Computed values

According to HSE06 hybrid DFT, the V_Si–Ge_Si complex in Si (charge-state-specific ground-state geometry) (remark: the spin is unsure) has a defect level E(0/-1) − E_v, hydrostatic strain with ΔV/V₀ = -1.5% of 0.847 eV, a defect level E(0/-1) − E_v, hydrostatic strain with ΔV/V₀ = +1.5% of 0.816 eV, a (0/-1) transition level above the valence band maximum under +2% biaxial (001) in-plane strain, for the lowest-energy orientation of 0.684 eV, an ε(0/-1) − E_VBM for the lowest-energy orientation under [110] uniaxial stress at -1% strain of 0.726 eV and an ε(0/-1) − E_VBM for the lowest-energy orientation under [110] uniaxial stress at +1% strain of 0.797 eV.
At the HSE06 hybrid DFT level, the V_O–Si_Hf complex in monoclinic HfO₂ (P2₁/c) (charge-state-specific ground-state geometry) (remark: the supercell may bias an open shell's anisotropy; not checked against measurements) shows a defect level E(0/-1) − E_v, hydrostatic strain with ΔV/V₀ = -1.5% of 4.551 eV, a defect level E(0/-1) − E_v, hydrostatic strain with ΔV/V₀ = +1.5% of 4.515 eV, an ε(0/-1) − E_VBM at -2% biaxial (001) strain of 4.736 eV, an ε(0/-1) − E_VBM at +2% biaxial (001) strain of 4.435 eV, an ε(0/-1) − E_VBM under [100] uniaxial stress at -1% strain of 4.621 eV and an ε(0/-1) − E_VBM under [100] uniaxial stress at +1% strain of 4.422 eV.
At the HSE06 hybrid DFT level, a substitutional vanadium atom in cubic diamond (C) (charge-state-specific ground-state geometry) shows a defect level E(+1/0) − E_v, hydrostatic strain with ΔV/V₀ = -1.5% of 1.415 eV, a defect level E(+1/0) − E_v, hydrostatic strain with ΔV/V₀ = +1.5% of 1.296 eV, a (+1/0) transition level above the valence band maximum under -2% biaxial (001) in-plane strain, for the lowest-energy orientation of 1.198 eV, a (+1/0) transition level above the valence band maximum under +2% biaxial (001) in-plane strain, for the lowest-energy orientation of 0.886 eV, an ε(+1/0) − E_VBM for the lowest-energy orientation under [110] uniaxial stress at -1% strain of 1.391 eV and an ε(+1/0) − E_VBM for the lowest-energy orientation under [110] uniaxial stress at +1% strain of 1.331 eV.
At the HSE06 hybrid DFT level, interstitial Ni in wurtzite GaN (P63mc) (in its lowest form at each charge) (remark: not checked against measurements) shows a defect level E(+2/+1) − E_v, hydrostatic strain with ΔV/V₀ = -1.5% of 1.287 eV, a defect level E(+2/+1) − E_v, hydrostatic strain with ΔV/V₀ = +1.5% of 1.239 eV, an ε(+2/+1) − E_VBM at -2% biaxial (001) strain of 1.149 eV, an ε(+2/+1) − E_VBM at +2% biaxial (001) strain of 1.226 eV, an ε(+2/+1) − E_VBM for the lowest-energy orientation under [100] uniaxial stress at -1% strain of 1.189 eV and an ε(+2/+1) − E_VBM for the lowest-energy orientation under [100] uniaxial stress at +1% strain of 1.217 eV.
According to HSE06 hybrid DFT, interstitial O next to interstitial O in alpha-Al2O3 (R-3c) (in its lowest form at each charge) (remark: the supercell may bias an open shell's anisotropy; not checked against measurements) has a defect level E(+2/+1) − E_v, hydrostatic strain with ΔV/V₀ = -1.5% of 0.900 eV, a defect level E(+2/+1) − E_v, hydrostatic strain with ΔV/V₀ = +1.5% of 1.034 eV, an ε(+2/+1) − E_VBM at +2% biaxial (001) strain of 0.916 eV, an ε(+2/+1) − E_VBM for the lowest-energy orientation under [100] uniaxial stress at -1% strain of 0.913 eV and an ε(+2/+1) − E_VBM for the lowest-energy orientation under [100] uniaxial stress at +1% strain of 0.940 eV.
At the HSE06 hybrid DFT level, the Nᵢ–Hᵢ complex in 4H-SiC (charge-state-specific ground-state geometry) (remark: not checked against measurements) shows a defect level E(+1/0) − E_v, hydrostatic strain with ΔV/V₀ = -1.5% of 0.588 eV, a defect level E(+1/0) − E_v, hydrostatic strain with ΔV/V₀ = +1.5% of 0.558 eV, an ε(+1/0) − E_VBM at -2% biaxial (001) strain of 0.589 eV, an ε(+1/0) − E_VBM at +2% biaxial (001) strain of 0.387 eV, an ε(+1/0) − E_VBM for the lowest-energy orientation under [100] uniaxial stress at -1% strain of 0.487 eV and an ε(+1/0) − E_VBM for the lowest-energy orientation under [100] uniaxial stress at +1% strain of 0.501 eV.
At the HSE06 hybrid DFT level, O on N's site next to Si on Al's site in wurtzite AlN (P63mc) (in its lowest form at each charge) (remark: the pair may not be bound; its two charges lie on unlike sites or axes; not checked against measurements) shows a defect level E(+2/0) − E_v, hydrostatic strain with ΔV/V₀ = -1.5% of 3.863 eV, a defect level E(+2/0) − E_v, hydrostatic strain with ΔV/V₀ = +1.5% of 3.761 eV, an ε(+2/0) − E_VBM at -2% biaxial (001) strain of 4.064 eV, an ε(+2/0) − E_VBM at +2% biaxial (001) strain of 3.509 eV, an ε(+2/0) − E_VBM for the lowest-energy orientation under [100] uniaxial stress at -1% strain of 3.836 eV and an ε(+2/0) − E_VBM for the lowest-energy orientation under [100] uniaxial stress at +1% strain of 3.738 eV.
According to HSE06 hybrid DFT, the Hᵢ–C_N complex in beta-Si₃N₄ (charge-state-specific ground-state geometry) (remark: the pair may not be bound; not checked against measurements) has a defect level E(0/-2) − E_v, hydrostatic strain with ΔV/V₀ = -1.5% of 4.640 eV, a defect level E(0/-2) − E_v, hydrostatic strain with ΔV/V₀ = +1.5% of 4.552 eV, an ε(0/-2) − E_VBM at -2% biaxial (001) strain of 4.703 eV, an ε(0/-2) − E_VBM at +2% biaxial (001) strain of 4.462 eV, an ε(0/-2) − E_VBM for the lowest-energy orientation under [100] uniaxial stress at -1% strain of 4.597 eV and an ε(0/-2) − E_VBM for the lowest-energy orientation under [100] uniaxial stress at +1% strain of 4.559 eV.
At the HSE06 hybrid DFT level, a vacancy of In in InGaZnO4 (P2/m) (with its cations ordered, in its lowest form at each charge) (remark: a doubtful state; the supercell may bias an open shell's anisotropy; not checked against measurements) shows a defect level E(0/-2) − E_v, hydrostatic strain with ΔV/V₀ = -1.5% of 1.381 eV, a defect level E(0/-2) − E_v, hydrostatic strain with ΔV/V₀ = +1.5% of 1.474 eV, an ε(0/-2) − E_VBM at +2% biaxial (001) strain of 1.334 eV, an ε(0/-2) − E_VBM under [100] uniaxial stress at -1% strain of 1.432 eV and an ε(0/-2) − E_VBM under [100] uniaxial stress at +1% strain of 1.414 eV.
According to HSE06 hybrid DFT, the Cuᵢ–N_O complex in α-quartz SiO₂ (charge-state-specific ground-state geometry) (remark: the supercell may bias an open shell's anisotropy; not checked against measurements) has a defect level E(+2/+1) − E_v, hydrostatic strain with ΔV/V₀ = -1.5% of 0.687 eV, a defect level E(+2/+1) − E_v, hydrostatic strain with ΔV/V₀ = +1.5% of 0.640 eV, an ε(+2/+1) − E_VBM at -2% biaxial (001) strain of 0.734 eV, an ε(+2/+1) − E_VBM at +2% biaxial (001) strain of 0.569 eV, an ε(+2/+1) − E_VBM for the lowest-energy orientation under [100] uniaxial stress at -1% strain of 0.694 eV and an ε(+2/+1) − E_VBM for the lowest-energy orientation under [100] uniaxial stress at +1% strain of 0.643 eV.
According to HSE06 hybrid DFT, the V_O–C_O complex in HfZrO₄ (hafnium zirconium oxide) (Pc) (ordered alloy, lowest-energy configuration for each charge state) (remark: its two charges lie on unlike sites or axes; not checked against measurements) has a defect level E(0/-2) − E_v, hydrostatic strain with ΔV/V₀ = -1.5% of 4.454 eV, a defect level E(0/-2) − E_v, hydrostatic strain with ΔV/V₀ = +1.5% of 4.410 eV, an ε(0/-2) − E_VBM at -2% biaxial (001) strain of 4.579 eV, an ε(0/-2) − E_VBM at +2% biaxial (001) strain of 4.299 eV, an ε(0/-2) − E_VBM under [100] uniaxial stress at -1% strain of 4.472 eV and an ε(0/-2) − E_VBM under [100] uniaxial stress at +1% strain of 4.390 eV.
According to HSE06 hybrid DFT, C on O's site next to C on O's site in β-Ga2O3 (C2/m) (in its lowest form at each charge) (remark: the supercell may bias an open shell's anisotropy; not checked against measurements) has a defect level E(+2/+1) − E_v, hydrostatic strain with ΔV/V₀ = -1.5% of 2.821 eV, a defect level E(+2/+1) − E_v, hydrostatic strain with ΔV/V₀ = +1.5% of 2.892 eV, an ε(+2/+1) − E_VBM at -2% biaxial (001) strain of 2.842 eV, an ε(+2/+1) − E_VBM under [100] uniaxial stress at -1% strain of 2.874 eV and an ε(+2/+1) − E_VBM under [100] uniaxial stress at +1% strain of 2.840 eV.